Computed values

At the r²SCAN molecular dynamics level, the recoil ejection of H from the surface of H/Si(100)-(2×1) (1 H per dimer atom) + HCl (2.5 nm⁻²) (PKA: H with 1 H–Si bond to the surface, depth from topmost atom: 0.32 Å, direction: outward normal, cell: 1.18 nm², temperature: 0 K) (remark: this method missed its lab check on differences between elements' cohesive energies) shows a threshold recoil energy of 4.06 eV and a ratio of the threshold recoil energy to the frozen-atom removal energy of 1.09.
At the r²SCAN molecular dynamics level, the recoil ejection of Ga(OH) from the surface of rearranged form of amorphous InGaZnO4 with OH (recoil group: whole Ga(OH), direction: outward normal, Ga-O bonds to surface: 3, depth of group's Ga below highest atom: 2.48 Å, cell: 1.16 nm², temperature: 0 K) (remark: not checked against measurements; may be off, as the trajectory didn't conserve energy well; a learned potential made the glass; the threshold for a recoil of one of its atoms alone could be quite different) shows a threshold recoil energy (at which the Ga leaves as GaO(OH)) of 16.2 eV.